With r2SCAN with spin-orbit coupling in second variation, we obtain for Fe5OsAl2 [P-4m2] an orbital contribution μL to the moment of the most magnetic atom in r²SCAN of 0.057 μB.
Calculations on YCo5 [Imma] with r2SCAN with spin-orbit coupling in second variation yield an orbital contribution μL to the moment of the most magnetic atom in r²SCAN of 0.097 μB.
With r2SCAN with spin-orbit coupling in second variation, we obtain for KCr2OsO6 [P6322] an orbital contribution μL to the moment of the most magnetic atom in r²SCAN of -0.024 μB.
With r2SCAN with spin-orbit coupling in second variation, we obtain for FeNi₂ [Cmmm] an orbital contribution μL to the moment of the most magnetic atom in r²SCAN of 0.044 μB.